compound, system, theory, minimum internuclear distance r_min(Ti–H) [Å], angle subtended at Ti by two H atoms [°]
gaseous TiH2⁺, "quartet, rearranged, cation of: titanium dihydride", ωB97X-D3(BJ), 2.123, 21